Simulation summary

formula; symmetry; case; theory; result
Pt2NiCu5; R3m; (11-20) surface, 6.6 Å film; DFT (PBEsol); electron work function 4.8 eV
Zr2Pd2InSb; I-42d; Pd-site Cu, 1 in 8; PBEsol+U; "calculated max. energy gap near EF 0.330 eV; calculated energy of the lowest unoccupied state relative to the highest occupied state 0.000 eV"